First-principles data

4H-SiC in P63mc, Al on C's site, on the hexagonal site of C, net spin 2 μB at charge +1 and 1 μB at charge 0 by HISS (remark: the same atoms are lower as another defect; the spin is unsure; such values missed their lab check) => vertical emission energy for radiative capture of an electron by the defect in charge state +1 1.66 eV, vertical optical transition energy for electron ionization at q = 0 2.51 eV, classical (Franck-Condon) emission energy for radiative hole capture at charge 0 1.17 eV, vertical photoionization energy for hole emission from charge state +1 2.02 eV
diamond cubic elemental silicon in Fd-3m, #227, In–Ge defect pair (In<sub>Si</sub>–Ge<sub>Si</sub>), total magnetic moment 1 μB for q = 0 and 0 μB for q = -1 by DD-r2SCAN (remark: such values missed their lab check) => vertical emission energy for radiative capture of an electron by the defect in charge state 0 0.86 eV, vertical photoionization energy for hole emission from charge state 0 0.29 eV
monoclinic hafnium dioxide in P2<sub>1</sub>/c, #14, N–N defect pair (N<sub>O</sub>–N<sub>O</sub>), O sites: CN = 3 to Hf, d<sub>avg</sub> = 2.08 Å, and CN = 3 to Hf, d<sub>avg</sub> = 2.08 Å, M = 1 μB (q = +3), 2 μB (q = +2), metastable at q = +2 by HSE (remark: it has rearranged away from the named sites; the host also self-traps holes; such energies were too low in their lab check) => classical (Franck-Condon) emission energy for radiative hole capture at charge +2 0.85 eV, vertical photoionization energy for hole emission from charge state +3 3.76 eV
bixbyite indium sesquioxide, substitutional Re impurity at the In site (Re<sub>In</sub>), In site type: 6 × O at mean 2.18 Å, spin polarization 2 μB at q = +2 and 3 μB at q = +1, metastable minimum used for q = +2 by HSE (remark: the host also self-traps holes; such energies were too low in their lab check) => classical (Franck-Condon) emission energy for radiative hole capture at charge +1 0.90 eV
anatase TiO2 in I41/amd, N on O's site, net spin 1 μB at charge +2 and 0 μB at charge +1, in a metastable form at charge +1 by HISS (remark: one charge is never the lowest (negative U); it has rearranged away from the named sites; a lower electronic state was found; the host also self-traps holes; such values missed their lab check) => classical (Franck-Condon) emission energy for radiative hole capture at charge +1 1.99 eV
α-gallium mononitride, vacancy–In defect pair (Vac<sub>Ga</sub>–In<sub>Ga</sub>), total magnetic moment 2 μB for q = +1 and 3 μB for q = 0 by HSE (remark: the same atoms are lower as another defect; may be a broken-symmetry spin state; the spin is unsure; such energies were too low in their lab check) => vertical emission energy for radiative capture of an electron by the defect in charge state +1 2.18 eV, vertical optical transition energy for electron ionization at q = 0 3.01 eV, classical (Franck-Condon) emission energy for radiative hole capture at charge 0 0.20 eV, vertical photoionization energy for hole emission from charge state +1 1.03 eV
ZB indium monophosphide, substitutional Mo impurity at the In site (Mo<sub>In</sub>), total magnetic moment 2 μB for q = +1 and 1 μB for q = 0 by r²SCAN (remark: such energies were too low in their lab check) => vertical emission energy for radiative capture of an electron by the defect in charge state +1 0.05 eV, vertical optical transition energy for electron ionization at q = 0 0.23 eV, classical (Franck-Condon) emission energy for radiative hole capture at charge 0 0.80 eV, vertical photoionization energy for hole emission from charge state +1 0.97 eV
cubic Y2O3 in Ia-3, Bi on Y's site, on the Y site with 6 O neighbours at a mean 2.28 Å, net spin 0 μB at charge 0 and 1 μB at charge -1 by HSE (remark: one charge is never the lowest (negative U); the host also self-traps holes; such energies were too low in their lab check) => classical (Franck-Condon) emission energy for radiative hole capture at charge -1 3.43 eV
alpha-Al2O3 in R-3c, interstitial Ta, net spin 0 μB at charge +3 and 1 μB at charge +2, in a metastable form at charge +2 by HSE (remark: one charge is never the lowest (negative U); it has rearranged away from the named sites; such energies were too low in their lab check) => vertical emission energy for radiative capture of an electron by the defect in charge state +3 1.57 eV, vertical optical transition energy for electron ionization at q = +2 3.87 eV, classical (Franck-Condon) emission energy for radiative hole capture at charge +2 4.25 eV, vertical photoionization energy for hole emission from charge state +3 6.55 eV
quartz (silicon(IV) oxide) in P3<sub>2</sub>21, #154, P–C defect pair (P<sub>Si</sub>–C<sub>O</sub>), total magnetic moment 2 μB for q = +1 and 1 μB for q = 0 by HISS (remark: such values missed their lab check) => vertical emission energy for radiative capture of an electron by the defect in charge state +1 3.52 eV, vertical optical transition energy for electron ionization at q = 0 6.32 eV, classical (Franck-Condon) emission energy for radiative hole capture at charge 0 2.65 eV, vertical photoionization energy for hole emission from charge state +1 5.45 eV
β-gallia in C2/m, #12, vacancy–N defect pair (Vac<sub>O</sub>–N<sub>O</sub>), O sites: CN = 4 to Ga, d<sub>avg</sub> = 2.01 Å, and CN = 4 to Ga, d<sub>avg</sub> = 2.01 Å, M = 1 μB (q = +2), 0 μB (q = +1), metastable at q = +2 by HISS (remark: such values missed their lab check) => vertical emission energy for radiative capture of an electron by the defect in charge state +2 1.91 eV, vertical optical transition energy for electron ionization at q = +1 5.25 eV
β-Si3N4 in P63/m, Mg on Si's site next to Si on N's site, on the N site with 3 Si neighbours at a mean 1.74 Å, net spin 1 μB at charge +2 and 0 μB at charge +1, in a metastable form at charge +1 by HISS (remark: it has rearranged away from the named sites; a lower electronic state was found; such values missed their lab check) => vertical emission energy for radiative capture of an electron by the defect in charge state +2 1.95 eV, vertical optical transition energy for electron ionization at q = +1 3.90 eV, classical (Franck-Condon) emission energy for radiative hole capture at charge +1 2.72 eV, vertical photoionization energy for hole emission from charge state +2 4.68 eV
diamond-cubic Ge in Fd-3m, C on Ge's site next to N on Ge's site, net spin 1 μB at charge 0 and 0 μB at charge -1 by r²SCAN (remark: such energies were too low in their lab check) => vertical emission energy for radiative capture of an electron by the defect in charge state 0 0.17 eV, vertical optical transition energy for electron ionization at q = -1 0.34 eV, classical (Franck-Condon) emission energy for radiative hole capture at charge -1 0.11 eV, vertical photoionization energy for hole emission from charge state 0 0.28 eV
wurtzite AlN in P63mc, Al on N's site, net spin 0 μB at charge +4 and 1 μB at charge +3 by DD-r2SCAN (remark: the same atoms are lower as another defect; one charge is never the lowest (negative U); an unsure charge correction; such values missed their lab check) => vertical emission energy for radiative capture of an electron by the defect in charge state +4 2.44 eV, vertical optical transition energy for electron ionization at q = +3 5.17 eV, classical (Franck-Condon) emission energy for radiative hole capture at charge +3 1.48 eV, vertical photoionization energy for hole emission from charge state +4 4.21 eV
C in Fd-3m, N on C's site next to interstitial H, net spin 1 μB at charge +1 and 0 μB at charge 0 by HISS (remark: such values missed their lab check) => vertical emission energy for radiative capture of an electron by the defect in charge state +1 4.07 eV, vertical optical transition energy for electron ionization at q = 0 5.50 eV, classical (Franck-Condon) emission energy for radiative hole capture at charge 0 0.52 eV, vertical photoionization energy for hole emission from charge state +1 1.95 eV
hafnon (hafnium(IV) silicate), substitutional Ti impurity at the Hf site (Ti<sub>Hf</sub>), total magnetic moment 0 μB for q = 0 and 1 μB for q = -1 by DD-r2SCAN (remark: such values missed their lab check) => vertical emission energy for radiative capture of an electron by the defect in charge state 0 3.35 eV, vertical optical transition energy for electron ionization at q = -1 5.39 eV, classical (Franck-Condon) emission energy for radiative hole capture at charge -1 3.20 eV, vertical photoionization energy for hole emission from charge state 0 5.23 eV
zincblende gallium monoarsenide, H–vacancy defect pair (H<sub>i</sub>–Vac<sub>As</sub>), total magnetic moment 1 μB for q = +1 and 0 μB for q = 0 by HSE (remark: one charge is never the lowest (negative U); such energies were too low in their lab check) => vertical emission energy for radiative capture of an electron by the defect in charge state +1 0.26 eV, vertical photoionization energy for hole emission from charge state +1 1.09 eV
InGaZnO4 in P2/m, N on O's site next to a vacancy of Zn, with its cations ordered, on the O site with 2 Ga + 2 Zn neighbours at a mean 1.99 Å, net spin 1 μB at charge +2 and 2 μB at charge +1, in a metastable form at charge +2 by DD-r2SCAN (remark: the same atoms are lower as another defect; such values missed their lab check) => vertical emission energy for radiative capture of an electron by the defect in charge state +2 0.46 eV, vertical optical transition energy for electron ionization at q = +1 4.05 eV, vertical photoionization energy for hole emission from charge state +2 3.62 eV
ZrSiO4 in I41/amd, vacancy of Zr, net spin 1 μB at charge -1 and 0 μB at charge -2 by HISS (remark: one charge is never the lowest (negative U); such values missed their lab check) => vertical emission energy for radiative capture of an electron by the defect in charge state -1 3.59 eV, vertical optical transition energy for electron ionization at q = -2 6.89 eV, classical (Franck-Condon) emission energy for radiative hole capture at charge -2 0.53 eV, vertical photoionization energy for hole emission from charge state -1 3.83 eV
CuAu-I ordered InGaAs<sub>2</sub> in P-4m2, #115, As-on-Ga antisite defect (As<sub>Ga</sub>), total magnetic moment 0 μB for q = +2 and 1 μB for q = +1 by HISS (remark: such values missed their lab check) => vertical emission energy for radiative capture of an electron by the defect in charge state +2 0.31 eV, vertical optical transition energy for electron ionization at q = +1 0.69 eV, classical (Franck-Condon) emission energy for radiative hole capture at charge +1 0.25 eV, vertical photoionization energy for hole emission from charge state +2 0.64 eV
MgO in Fm-3m, Pb on Mg's site, net spin 1 μB at charge +1 and 0 μB at charge 0 by HISS (remark: such values missed their lab check) => vertical emission energy for radiative capture of an electron by the defect in charge state +1 2.73 eV, vertical optical transition energy for electron ionization at q = 0 5.35 eV, classical (Franck-Condon) emission energy for radiative hole capture at charge 0 2.46 eV, vertical photoionization energy for hole emission from charge state +1 5.09 eV
baddeleyite (zirconium oxide), substitutional Ga impurity at the Zr site (Ga<sub>Zr</sub>), total magnetic moment 3 μB for q = +2 and 2 μB for q = +1 by r²SCAN (remark: the same atoms are lower as another defect; one charge would lose its carrier to a band; such energies were too low in their lab check) => vertical emission energy for radiative capture of an electron by the defect in charge state +2 3.73 eV
wurtzite zinc monoxide in P6<sub>3</sub>mc, #186, substitutional Re impurity at the Zn site (Re<sub>Zn</sub>), total magnetic moment 1 μB for q = +4 and 2 μB for q = +3 by HISS (remark: an unsure charge correction; such values missed their lab check) => vertical emission energy for radiative capture of an electron by the defect in charge state +4 2.00 eV, vertical photoionization energy for hole emission from charge state +4 1.46 eV